DFT results

Ge2S3H2 [R-3] (+0.75% biaxial strain in the (0001) plane) was studied in HSE06+D3, where its strain normal to the (0001) plane equals -0.734 %.